| Crystal | Space group | Case | Theory | Remark | Result |
|---|---|---|---|---|---|
| clean Ni(111) | - | ordered monolayer of the carboxylic acid C12H24O2 (R-COOH → RCOO* + ½ H2, R = undecyl), areal density 4.81 nm⁻², 1-molecule supercell | rev-vdW-DF2 | this kind of calculation missed its lab check | z_max(molecules) − z_max(uncoated surface), excluding H atoms 14.5 Å |
| H3PO4-induced splitting of MoO2(OH)-OMoO2OH (MoO3 model cluster) at its Mo–O bond under aqueous conditions | - | no extra explicit H2O, [etchant] = 1 M, pathway where the new group coordinates to the metal first | ωB97M-V/SMD//B3LYP-D4 | this method missed its lab check; the metal has fewer neighbors than in many solids, so may react far more easily than its film; the metal may hold too few waters; ωB97M-V's barriers on metals are below measured ones; forms with a further bridge, which can be much lower, were left out | Gibbs free energy barrier at 25 °C (largest rise from the reactants or any preceding minimum) 35.9 kJ/mol; log10 of the reaction rate per bond in 1/s from the Eyring equation at 25 °C with 1 M etchant 6.5 |
| Sn at the coincidence interface of Ir(111) with Si-terminated 3C-SiC(111) | - | one solute atom per 0.77 nm², matched at 4:3 surface cells, rotated by 30°, SiC strained by 1.9% and 1.9% | r2SCAN meta-GGA | not checked against measurements; an idealized interface, with no sites tried inside the SiC; the conductor would break within itself first | free-surface segregation energy of a substitutional solute in iridium, segregated to the Ir fracture surface (negative if bound) -2.03 eV |
| wurtzite zinc oxide | P63mc, hexagonal | sulfur on the oxygen site neighboring silver on the zinc site (S_{O}–Ag_{Zn}), charge 0, spin 1/2, about C3v symmetry, nucleus: Zn with 4 O at 1.95 to 2.01 Å, 2.95 Å from the atom with the most spin, mean of 3 alike | r2SCAN on HSE06 geometries | the isotropic part lacks core polarization | isotropic hyperfine coupling constant of ⁶⁷Zn -3.98 MHz; ⁶⁷Zn anisotropic hyperfine constant b (A∥ = a + 2b) 0.41 MHz |
| Ge-substituted BP (F-43m, P-site dopant fraction 6.25%, dopant concentration 2.7×10²¹ cm⁻³) | - | neutral dopants on a regular lattice, r2SCAN cell of the dopant-free crystal, SOC off | TASK on r2SCAN geometries | not checked against measurements; the Fermi level is uncertain | EV − EF 0.556 eV; CBM position above EF 1.870 eV |
| diamond(100)-(2×1), with one H on each dimer atom, after replacing 15.8 H per nm² by Br | - | removal of one surface atom as CBr4(g), cell area 1.01 nm² | RPBE//r2SCAN+rVV10 | not checked against measurements; a rebuilt layer, which a real surface needn't reach; an upper bound | lowest removal energy found among the sites, with any ligands supplied by the surface -1.56 eV |
| gaseous ZrCp2Me2 | - | name: bis(cyclopentadienyl)dimethylzirconium | binary-encounter-Bethe (BEB) theory on G0W0 levels//ωB97X-D3(BJ) | not checked against measurements | total EI cross section (10 eV) 1.14 Å²; total EI cross section (12 eV) 3.27 Å²; total EI cross section (15 eV) 7.64 Å²; total EI cross section (20 eV) 15.6 Å²; total EI cross section (30 eV) 26.8 Å²; total EI cross section (50 eV) 35.3 Å² |
| amorphous In-Ga oxide (In:Ga = 2:1) | - | O atom (bonded to 3 In and 1 Ga at 1.95 to 2.30 Å), defect-free, quenched sample 4 | r2SCAN with semicore states | such values missed their lab check; a learned potential made the glass | nuclear quadrupole coupling constant C_Q of ¹⁷O 2.71 MHz |
| gas-phase dissociation YCl3(NMe3) → YCl2(NMe3) + Cl | - | - | B2GP-PLYP-D3(BJ)//ωB97X-D3(BJ) | not checked against measurements | bond dissociation energy at 0 K 5.79 eV |
| Ir(100)-mediated conversion of Ir(acac)(CO)* to Ir(CO)* and acac* | - | acac: acetylacetonate | harmonic transition-state theory on RPBE//rev-vdW-DF2 | the saddle is mainly another motion than the bond's breaking | log10(k1/s⁻¹), forward step, T = 200 °C 7.4; log10(k1/s⁻¹), forward step, T = 300 °C 8.5; log10(k1/s⁻¹), forward step, T = 400 °C 9.3; log10 of the backward rate constant in site⁻¹ s⁻¹ at 300 °C and unit coverages 6.7 |
| reaction Ru(acac)(CO)* → Ru(acac)* + CO* on Al/Ru-terminated RuAl(110) | - | acac: acetylacetonate | r2SCAN+rVV10//rev-vdW-DF2 | this method puts whole depositions too far uphill; the slab's lower magnetic state isn't used | reaction energy with each species adsorbed separately 0.06 eV |
| freestanding 2H-phase MoS2 monolayer with one S atom replaced by C under 4% in-plane biaxial tension | - | - | rev-vdW-DF2 | - | stable defect charge q (EF = midgap) 0.00 e |
| gas-phase oxidative addition Mo(EtCp)2 + CH3CH2I → Mo(C2H5)(EtCp)2I | - | - | transition-state theory with Eckart tunneling on ωB97M-V//ωB97X-D3(BJ) | this method missed its lab check on rates; needs a change of spin, so may be far slower; may be far slower at low pressure; a path in another spin may be far faster; backside and radical paths weren't searched | log10 of the ratio of the singlet-path reaction rate to the collision rate at 100 °C in the high-pressure limit -17.1; log10 of the ratio of the singlet-path reaction rate to the collision rate at 200 °C in the high-pressure limit -15.1; log10 of the ratio of the singlet-path reaction rate to the collision rate at 300 °C in the high-pressure limit -13.8; log10 of the ratio of the singlet-path reaction rate to the collision rate at 400 °C in the high-pressure limit -12.8 |
| amorphous 1:4:1 indium-gallium-zinc oxide | - | Zn atom (bonded to 4 O; 3.55 Å from the defect) at an O vacancy (charge +2; the missing O was bonded to 1 In, 1 Ga and 1 Zn; nearest metals Ga at 2.0 Å, Zn at 2.3 Å, In at 2.8 Å, Ga at 3.1 Å and Zn at 3.1 Å) | r2SCAN meta-GGA | not checked against measurements; a learned potential made the glass; includes a lasting rearrangement of the glass; without the cell's charged background, about 0.2 eV higher per unit of positive charge; with the core hole its sign may differ | initial-state Zn 1s binding energy relative to the average for zinc in the defect-free film 0.03 eV; initial-state Zn 1s core-level shift (CLS) from the same atom's binding energy in the pristine structure 0.09 eV |
| OH-terminated β-Ga2O3(010) with 5.8 terminal and 5.8 bridging hydroxyls per nm² | - | C atom (in C4H10GaO3; bonded to 2 H, C and Ga; C-C 1.51 Å, C-Ga 1.98 Å) of the adsorbed product of the step O-GaEt2* + O3 → O-GaEt(CH2CH2-OOOH)* (earlier: GaEt3 binds at O-H and loses Et as C2H6), coverage 0.73 × 10¹⁴ cm⁻² | r2SCAN ΔSCF on r2SCAN+rVV10 geometries | its lab check passed, but had no case like this; the product may have lower forms | C 1s core ionization energy (relative to the vacuum level of the surface with no adsorbate, calibrated using one experimental peak) 289.10 eV |
| Br-covered Ge(111) with one adatom bound to each topmost Ge | - | etch step (*Ge)3GeBr + H(g) → (*Ge)2GeHBr + *Ge• (H• breaking the Ge-Ge back bond), in-plane cell area of 1.25 nm² | transition-state theory on HSE06-D3(BJ)//r2SCAN+rVV10 | this method missed its lab check on barriers; a lower path may exist; for an etchant aimed at that atom, though a free one may go elsewhere; semilocal DFT tends to lower or remove radicals' barriers; the saddle may be that of another motion | log10 of the forward rate per vacant site (s⁻¹) from the gas at a reactant partial pressure of 1 Torr and 25 °C 0.5; log10 of the forward rate per vacant site (s⁻¹) from the gas at a reactant partial pressure of 1 Torr and 250 °C 2.6; log10 of the forward rate per vacant site (s⁻¹) from the gas at a reactant partial pressure of 1 Torr and 600 °C 3.7 |
| HfF4(100) | - | ligand transfer F* + BCl3 → Cl* + BFCl2, which hands Cl to a top Hf atom (originally bonded to 6 F; already with 1 Cl in place of as many F), cell area 1.52 nm² | HSE06-D3(BJ)//r2SCAN+rVV10 | not checked against measurements | most strongly bound state energy found, relative to the isolated reactants -0.87 eV; ΔE_rxn from the most strongly bound state found to the separated products 0.81 eV |
| amorphous Ga-Zn oxide (Ga:Zn = 1:2) | - | hydroxyl's O at interstitial H (charge -1; with two electrons trapped on metals) | LAK on r2SCAN geometries | such values missed their lab check; a learned potential made the glass; some sites may ionize in a larger cell; some sites aren't minima in HSE06; most sites include a lasting rearrangement of the glass; most sites are probably less stable than at charge +1 | mean abs(C_Q) of ¹⁷O bonded to 1 Ga and 2 Zn (10 sites) 5.09 MHz; mean abs(C_Q) of ¹⁷O over 6 sites coordinated by 2 Zn 6.46 MHz; mean abs(C_Q) of ¹⁷O over 8 sites coordinated by 3 Zn 5.78 MHz |
| hydroxylated monoclinic ZrO2(-111) surface bearing 4.5 bridging OH per nm² | - | reaction O-H* + O-Zr(NEt2)3* → (O)2Zr(NEt2)2* + HNEt2 (later ligand exchange; following O-H* + Zr(NEt2)4 → O-Zr(NEt2)3* + HNEt2; the grafted Zr is bonded to two O of the surface), simulation cell of area 1.33 nm² | r2SCAN+rVV10 | this method missed its lab check on barriers | Ea 1.08 eV; reverse barrier from the adsorbed products 0.35 eV |
| non-crystalline Ga-Zn oxide of metal composition Ga:Zn = 5:1 | - | Zn atom (bonded to 5 O at 2.02 to 2.16 Å), defect-free, melt-quenched sample 8 | r2SCAN with semicore states | such values missed their lab check; a learned potential made the glass | QCC C_Q for Zn-67 12.2 MHz |
| a single Ta adatom at a B step (with a triangular microfacet) of Hf(0001) | - | - | transition-state theory on RPBE with PBEsol's prefactor | the same calculation in r2SCAN+rVV10 missed its lab check on barriers; the adatom is metastable, as it's lower once it enters or rearranges the surface; only a scale, as the barrier is under 3 kT | single-path rate of terrace migration by hopping at 25 °C 2e+11 s⁻¹; single-path rate of terrace migration by hopping at 100 °C 2.9e+11 s⁻¹; single-path rate of terrace migration by hopping at 250 °C 4.4e+11 s⁻¹; single-path rate of terrace migration by hopping at 400 °C 5.6e+11 s⁻¹ |
| the aqueous cleavage of the Si-N bond of SiF3-N(SiH3)2 (a cluster model of silicon nitride) by OH⁻ | - | 2 further explicit waters, etchant at 1 mol/L, associative path | ωB97M-V/SMD//B3LYP-D4 | this method missed its lab check; ωB97M-V's Si-N barriers are far below those from measured etch rates | gas-phase electronic component of the free-energy barrier at 25 °C 83.7 kJ/mol; ΔΔG‡_solv (continuum model, 25 °C) 12.2 kJ/mol; ZPE contribution to ΔG‡ at 25 °C -13.2 kJ/mol; thermal enthalpy term in the activation free energy at 25 °C -1.8 kJ/mol; entropic component of the activation free energy (−TΔS, 25 °C) 2.2 kJ/mol |
| baddeleyite-type hafnia | - | zirconium on the hafnium site neighboring titanium on the hafnium site (Zr_{Hf}–Ti_{Hf}), charge -1, spin 1/2, about C1 symmetry, nucleus: O with 2 Hf at 2.00 to 2.09 Å and 1 Ti at 2.05 Å, 2.05 Å from the atom with the most spin | HSE06 hybrid DFT | - | smallest-magnitude principal value of the ¹⁷O hyperfine tensor 0.07 MHz; intermediate-magnitude principal value of the ¹⁷O hyperfine tensor 6.18 MHz; ¹⁷O A-tensor eigenvalue of largest magnitude 6.88 MHz; core-polarization contribution to the ¹⁷O isotropic hyperfine coupling constant 0.32 MHz |
| wurtzite GaN | P63mc | interstitial Ir, charge 0, spin 1/2, about Cs symmetry, nucleus: Ga with 2 N at 1.85 to 1.88 Å and 1 Ir at 2.21 Å, 2.21 Å from the atom with the most spin | r2SCAN on HSE06 geometries | - | nuclear quadrupole coupling constant (NQCC) of gallium-69 118 MHz; net spin within the atom's Voronoi cell -0.008 electrons |